DFT results

## cubic B3Ba4LiN6 (space group Im-3m)
DFT (PBEsol) results
volume: 16.8 Å³/atom

## trigonal Sc3SeTe2 (space group P-3m1), -3% uniaxial strain along [0001]
DFT (PBEsol) results
remark: without LO-TO splitting
highest zone-center phonon: 246 cm-1

## tetragonal PdTi2V (space group P42/mmc)
OFR2 results
volume: 14.9 Å³/atom

## orthorhombic HfPt5 (space group Cmmm)
HSEsol results
volume: 15.4 Å³/atom

## triclinic As4Au4Ge3Sn (space group P1)
B1WC results
theoretical band gap: 0.56 eV

## tetragonal AgAlAu2 (space group P4/mmm)
SevenNet-l3i5 (machine-learned potential) results
remark: doubtful: it relaxed to a cell whose proportions differ from the given one's by over 8%; without LO-TO splitting
highest zone-center phonon: 245 cm-1

## hexagonal molybdenum monophosphide, +2.25% shear strain between [11-20] and [1-100]
WC results
density of states within about 0.2 eV of the Fermi level: 0.409 states/eV per atom
mean Fermi velocity: 5.978 10⁵ m/s

## tetragonal AgAlMg2S4 (space group I-42m)
DFT (PBEsol) results
formation energy: -1.10 eV/atom

## triclinic Cu2S3SeSiSr (space group P1)
hybrid DFT (HSE06) results
theoretical band gap: 2.60 eV

## trigonal As2CsK2Rb3 (space group P3m1), at 1 GPa
DFT (PBEsol) results
remark: without LO-TO splitting
highest zone-center phonon: 140 cm-1

## monoclinic Br4Cs2InTl (space group P2/m)
DFT (PBEsol) results
theoretical smallest direct gap: 2.567 eV

## cubic Cl2Te2Zn3 (space group I213)
PBEsol+D3 results
bulk modulus: 38 GPa

## monoclinic K2PbSTe (space group P21/m), +1.2% shear strain between [100] and [010]
hybrid DFT (HSE06) results
theoretical band gap: 1.66 eV

## rhombohedral AlBiHg2O6 (space group R3)
DFT (PBEsol) results
density of states within about 0.2 eV of the Fermi level: 0.398 states/eV per atom
shear modulus (Hill average): 18.58 GPa
Young's modulus (Hill average): 52.95 GPa
elastic constant C11: 231.5 GPa
elastic constant C12: 116.5 GPa
elastic constant C13: 77.01 GPa

## monoclinic GaKSe2 (space group C2/c), +0.8% biaxial strain in the (001) plane
DFT (r2SCAN) results
longest distance from K to its first shell of neighbours: 3.556 Å
strain normal to the (001) plane: -0.273 %

## Pb3Zn2Se2Te3 (space group Cm)
DFT (PBEsol) results
remark: doubtful: the gap is so narrow that the bands may be inverted
electron effective mass: 0.20 m_e